{"compound": "Ti₃InS₆", "space_group": "#148", "method": "TM", "remark": "doubtful: it includes the strain energy of another functional's geometry", "formation energy from the elements [eV per atom]": -1.28}